Simulation summary

ZnTe (F-43m), Al on Zn's site at the intrinsic stacking fault on (111), charge +1
functional: r2SCAN meta-GGA
remark: not checked against measurements
dopant segregation energy at the site closest to the fault plane, taken from the side of the polar fault with the lower dopant energy, negative values meaning segregation is favored: -0.002 eV

cubic Nb (Im$\bar{3}$m), P substituting for Nb at the (112) coherent twin boundary, after a lateral shift from the ideal structure
functional: r2SCAN meta-GGA
remark: not checked against measurements; the reference site may not be converged
segregation energy at the site closest to the fault plane (negative = bound): -0.227 eV
segregation energy at the lowest-energy site near the fault (negative = bound): -0.271 eV

cubic GaAs (F$\bar{4}$3m), substitutional Y on the Ga sublattice at an anti-phase boundary on (110), after a lateral shift from the ideal structure, charge state 0
functional: HSE06 on r2SCAN geometries (VASP)
remark: not checked against measurements; the reference site may not be converged
segregation energy at the site closest to the fault plane (negative = bound): 0.754 eV
segregation energy at the lowest-energy site near the fault (negative = bound): -0.175 eV

hexagonal GaN (P6$_{3}$mc), Al substituting for Ga at an extrinsic stacking fault (ESF) on (0001), net charge 0 e
functional: PBEsol on r2SCAN geometries
remark: not checked against measurements
segregation energy at the site closest to the fault plane (negative = bound): 0.016 eV
segregation energy at the lowest-energy site near the fault (negative = bound): 0.001 eV

Ni-terminated δ-Ni$_{2}$Si(100) with Ga substituted for one Si atom 0.6 Å below the surface, lattice parameters b < a < c
functional: RPBE on rescaled rev-vdW-DF2 geometries
remark: the same calculation in rev-vdW-DF2 missed its lab check on pure metals
segregation energy E$_{seg}$ with respect to the same type of site at a depth of 3.5 Å (negative if this site is favoured): -0.14 eV

hexagonal AlN (P6$_{3}$mc), Ge solute atom at an N lattice site near the I1 SF on (0001), net charge -1 e
functional: r2SCAN meta-GGA
remark: not checked against measurements
dopant segregation energy at the site closest to the fault plane, taken from the side of the polar fault with the lower dopant energy, negative values meaning segregation is favored: -0.216 eV

hexagonal Ru (P6$_{3}$/mmc), Ca substituting for Ru at the (10$\bar{1}$1) coherent twin boundary
functional: PBEsol on r2SCAN geometries
remark: not checked against measurements
segregation energy at the smaller site in the fault plane (negative = bound): 0.168 eV
segregation energy at the lowest-energy site near the fault (negative = bound): -0.615 eV

cubic InP (F$\bar{4}$3m), Li interstitial at a (110) APB, after a lateral shift from the ideal structure, charge state +1
functional: PBEsol on r2SCAN geometries
remark: not checked against measurements; the reference site may not be converged
E$_{seg}$ at the most favorable fault site, negative for attraction to the fault: 0.243 eV
segregation energy at the lowest-energy site near the fault (negative = bound): 0.000 eV

cubic GaP (F$\bar{4}$3m), zinc replacing gallium at the intrinsic stacking fault on the (111) plane, net charge -1 e
functional: HSE06 on r2SCAN geometries (VASP)
remark: not checked against measurements; uncertain by about 0.005 eV from the potential step across the fault
dopant segregation energy at the site closest to the fault plane, taken from the side of the polar fault with the lower dopant energy, negative values meaning segregation is favored: 0.002 eV
dopant segregation energy at the most favorable site near the fault, taken from the side of the polar fault with the lower dopant energy, negative values meaning segregation is favored: -0.004 eV

Hf_Ir in IrSi(011) (Si-terminated, site depth 0.6 Å), lattice parameters b < a < c, Hf moves off the lattice site on relaxation
functional: BEEF-vdW on rescaled rev-vdW-DF2 geometries
remark: the same calculation in rev-vdW-DF2 missed its lab check on pure metals; reference state: a whole plane shifted sideways, so it may depend on the slab's size
segregation energy E$_{seg}$ with respect to the same type of site at a depth of 3.5 Å (negative if this site is favoured): 0.16 eV

C substituting for one Si atom in the top layer of the Co/Si-terminated CoSi(100) surface
functional: r2SCAN+rVV10 on rescaled rev-vdW-DF2 geometries
remark: the same calculation in rev-vdW-DF2 missed its lab check on pure metals; the slab may have a lower magnetic state
segregation energy E$_{seg}$ with respect to the same type of site at a depth of 4.4 Å (negative if this site is favoured): -1.37 eV

SiC (F-43m), N on C's site at the intrinsic stacking fault on (111), charge +1
functional: r2SCAN (VASP)
remark: not checked against measurements; uncertain by about 0.01 eV from the potential step across the fault
dopant segregation energy at the site closest to the fault plane, taken from the side of the polar fault with the lower dopant energy, negative values meaning segregation is favored: 0.175 eV
dopant segregation energy at the most favorable site near the fault, taken from the side of the polar fault with the lower dopant energy, negative values meaning segregation is favored: 0.003 eV

cubic Al$_{3}$Sc (Pm$\bar{3}$m), substitutional Mo on the Sc sublattice at an anti-phase boundary on (111), rigid-body shift (1/2)[1$\bar{1}$0]
functional: r2SCAN (VASP)
remark: not checked against measurements; the reference site may not be converged
segregation energy at the site closest to the fault plane (negative = bound): -0.811 eV
change in the fault energy per 1% of sites (of the Sc sites, estimated for a dilute random solution): -9.7 mJ/m²

RuAl (Pm-3m), Ta on Ru's site at the antiphase boundary on (112), with a shift of 1/2[11-1], after sliding sideways from the ideal structure
functional: r2SCAN meta-GGA
remark: not checked against measurements
segregation energy at the site closest to the fault plane (negative = bound): -0.978 eV

Ir (Fm-3m), V on Ir's site at the top of the slip by 1/6[11-2] on (111)
functional: r2SCAN meta-GGA
remark: not checked against measurements
segregation energy at the site closest to the fault plane (negative = bound): 0.098 eV
segregation energy at the lowest-energy site near the fault (negative = bound): -0.163 eV
Δγ per 1% of sites (dilute random solution estimate): -2.3 mJ/m²

W in place of one N atom 0.8 Å below the N-terminated ε-TaN(10-11) surface, W displaced from the lattice site after relaxation
functional: RPBE on rescaled rev-vdW-DF2 geometries
remark: the same calculation in rev-vdW-DF2 missed its lab check on pure metals; reference state: metastable, as a structure with a displaced host atom lies over 1 eV lower
segregation energy E$_{seg}$ with respect to the same type of site at a depth of 4.8 Å (negative if this site is favoured): -6.09 eV

cubic TiN (Fm$\bar{3}$m), Hf substituting for Ti at the cation-centred (111) coherent twin boundary
functional: r2SCAN meta-GGA
remark: not checked against measurements
segregation energy at the site closest to the fault plane (negative = bound): -0.263 eV
Δγ per 1% of sites (dilute random solution estimate): -4.1 mJ/m²

S in place of one Cu atom 1.0 Å below the Al-terminated θ-CuAl2(001) surface, S relaxes off the site
functional: RPBE on rescaled rev-vdW-DF2 geometries
remark: the same calculation in rev-vdW-DF2 missed its lab check on pure metals; reference state: a host atom moved far off its site
segregation energy E$_{seg}$ with respect to the same type of site at a depth of 3.5 Å (negative if this site is favoured): -2.39 eV

hexagonal TaSi$_{2}$ (P6$_{2}$22), Si-site Se at a (0001) planar stacking fault (SF), rigid-body shift (1/6)[2$\bar{1}$$\bar{1}$0]
functional: RPBE on r2SCAN geometries
remark: not checked against measurements
segregation energy at the site closest to the fault plane (negative = bound): -0.264 eV
segregation energy at the lowest-energy site near the fault (negative = bound): -0.563 eV

cubic Ge (Fd$\bar{3}$m), H in an interstitial site at the intrinsic (111) stacking fault, net charge +1 e
functional: PBEsol on rescaled r2SCAN geometries (VASP)
remark: not checked against measurements
E$_{seg}$ at the most favorable fault site, negative for attraction to the fault: -0.067 eV

hexagonal ZnO (P6$_{3}$mc), O-site As at the (11$\bar{2}$0) prism-plane stacking fault, 1/2[1$\bar{1}$01] translation, in the -1 charge state
functional: PBEsol on r2SCAN geometries
remark: not checked against measurements
segregation energy at the site closest to the fault plane (negative = bound): -0.437 eV

cubic NiAl (Pm$\bar{3}$m), substitutional Ta on the Ni sublattice at an anti-phase boundary on (110), 1/2[1$\bar{1}$1] translation, with the structure then moved off ideal parallel to the fault plane
functional: RPBE on r2SCAN geometries
remark: not checked against measurements
segregation energy at the site closest to the fault plane (negative = bound): -0.586 eV

cubic Rh (Fm$\bar{3}$m), Nb substituting for Rh at the (111) coherent twin boundary
functional: RPBE on r2SCAN geometries
remark: not checked against measurements
segregation energy at the site closest to the fault plane (negative = bound): -0.053 eV
segregation energy at the lowest-energy site near the fault (negative = bound): -0.108 eV

Cu (Fm-3m), Mg on Cu's site at the extrinsic stacking fault on (111)
functional: r2SCAN meta-GGA
remark: not checked against measurements
segregation energy at the site closest to the fault plane (negative = bound): -0.028 eV
segregation energy at the lowest-energy site near the fault (negative = bound): -0.032 eV